Computed values

* the aqueous cleavage of the Zr-O bond of ZrF3-OZr(OH)3 (a cluster model of ZrO2) by H2O2 (keeping its O-O bond), 3 further explicit waters, etchant at 1 mol/L, a path on which the metal first binds the new group: PBE0-D3(BJ)/SMD//B3LYP-D4 (remark: this method missed its lab check; the metal has fewer neighbors than in many solids, so may react far more easily than its film; the metal may hold too few waters; ωB97M-V's barriers on metals are below measured ones; forms with a further bridge, which can be much lower, were left out) Gibbs energy barrier at 25 °C (largest rise from the reactants or any minimum reached first) 45.4 kJ/mol, log10 of the Eyring rate per bond in s⁻¹ (25 °C, 1 mol/L of etchant) 4.8
* W-N bond-breaking reaction in wet etching of an oxidized tungsten nitride surface (modeled as the cluster WO2(OH)-NHWO2OH) by aqueous HF2⁻, with 3 extra explicit water molecules and 1 M etchant, route where the new group first attaches to the metal: r2SCAN-D4/SMD//B3LYP-D4 (remark: this method missed its lab check; the metal has fewer neighbors than in many solids, so may react far more easily than its film; the metal may hold too few waters; ωB97M-V's barriers on metals are below measured ones; forms with a further bridge, which can be much lower, were left out) Gibbs energy barrier at 25 °C (largest rise from the reactants or any minimum reached first) 24.4 kJ/mol, log10 of the Eyring rate per bond in s⁻¹ (25 °C, 1 mol/L of etchant) 8.5
* the aqueous oxidation of the Ge-Si bond of GeH(OH)2-SiH3 (a cluster model of SiGe) by H2SO5, 3 further explicit waters, etchant at 1 mol/L, its parts already together, an alternative to the lowest path found, multistep oxidation: LC-ωPBE-D3(BJ)/SMD//B3LYP-D4 (remark: this method missed its lab check; ωB97M-V's barriers for Ge and SiGe are far above those from measured etch rates) Gibbs energy barrier at 25 °C (largest rise from the reactants or any minimum reached first) 92.5 kJ/mol
* aqueous TaO(OH)2-OTaO(OH)2 + F⁻ reaction (Ta–O cleavage, Ta2O5 cluster model), with 3 extra explicit water molecules and 1 M etchant, route where the new group first attaches to the metal: LC-ωPBE-D3(BJ)/SMD//B3LYP-D4 (remark: this method missed its lab check; the metal has fewer neighbors than in many solids, so may react far more easily than its film; the metal may hold too few waters; ωB97M-V's barriers on metals are below measured ones; forms with a further bridge, which can be much lower, were left out) Gibbs energy barrier at 25 °C (largest rise from the reactants or any minimum reached first) 64.3 kJ/mol, log10 of the Eyring rate per bond in s⁻¹ (25 °C, 1 mol/L of etchant) 1.5
* Al-P bond breaking by H3PO4(aq) in AlP modeled as an AlCl2(H2O)-PH2 cluster, with 3 extra explicit water molecules and 1 M etchant, route where the new group first attaches to the metal: r2SCAN-D4/SMD//B3LYP-D4 (remark: this method missed its lab check; the vibrations don't confirm a saddle; the metal has fewer neighbors than in many solids, so may react far more easily than its film; the metal may hold too few waters; ωB97M-V's barriers on metals are below measured ones) Gibbs energy barrier at 25 °C (largest rise from the reactants or any minimum reached first) 38.7 kJ/mol, log10 of the Eyring rate per bond in s⁻¹ (25 °C, 1 mol/L of etchant) 6.0
* HF2⁻-induced splitting of Si(OH)2F-OSi(OH)3 (SiO2 model cluster) at its Si–O bond under aqueous conditions, explicit solvation by 4 further H2O, 1 mol dm⁻³ etchant, by an associative mechanism: r2SCAN-D4/SMD//B3LYP-D4 (remark: this method missed its lab check; the vibrations don't confirm a saddle) Gibbs energy barrier at 25 °C (largest rise from the reactants or any minimum reached first) 42.6 kJ/mol, log10 of the Eyring rate per bond in s⁻¹ (25 °C, 1 mol/L of etchant) 5.3
* rupture of the Si–O bond of Si(OSiH3)2F-OSiH3 (a molecular model of SiO2) on attack by acetic acid in water, associative alternative to the lowest reaction path identified, at 1 M etchant with 3 more explicit waters: r2SCAN-D4/SMD//B3LYP-D4 (remark: this method missed its lab check) Gibbs energy barrier at 25 °C (largest rise from the reactants or any minimum reached first) 78.0 kJ/mol
* OH⁻-induced splitting of GeH2F-SiH3 (SiGe model cluster) at its Ge–Si bond under aqueous conditions, explicit solvation by 3 further H2O, 1 mol dm⁻³ etchant, by an associative mechanism: PBE0-D3(BJ)/SMD//B3LYP-D4 (remark: this method missed its lab check; ωB97M-V's barriers for Ge and SiGe are far above those from measured etch rates) Gibbs energy barrier at 25 °C (largest rise from the reactants or any minimum reached first) 89.6 kJ/mol, log10 of the Eyring rate per bond in s⁻¹ (25 °C, 1 mol/L of etchant) -2.9